First-principles data

Sc2ZrNiCu2Al3 (Amm2) by r²SCAN => enthalpy of formation -0.55 eV/atom
glauberite sodium calcium sulfate by r²SCAN => enthalpy of formation -2.16 eV/atom
GaBa2AsP (Pmmn) by r²SCAN+rVV10 => enthalpy of formation -1.05 eV/atom
RhCa2P (R3m) by r²SCAN+rVV10 => enthalpy of formation -0.87 eV/atom